Computed values

V$_2$CoIrSi$_2$ (vanadium cobalt iridium silicide) (Pm)
functional: DFT-r2SCAN
elastic constant C$_{46}$: 17.5 GPa